Simulation summary

amorphous InGaZnO4 with a low mass density of 5.24 g cm⁻³, O atom (bonded to 1 In and 2 Zn; 3.01 Å from the defect) at an O vacancy (charge +2; the missing O was bonded to 2 Ga and 1 Zn; nearest metals Ga at 1.8 Å, Ga at 2.0 Å, Zn at 2.3 Å, Zn at 3.0 Å and Zn at 3.7 Å) by r²SCAN (remark: not checked against measurements; a learned potential made the glass; includes a lasting rearrangement of the glass; without the cell's charged background, about 0.2 eV higher per unit of positive charge; with the core hole its sign may differ) → initial-state O 1s core-level binding energy shift relative to the O average in the defect-free film -0.09 eV, initial-state O 1s core-level binding energy shift relative to the same atom in the defect-free structure -0.05 eV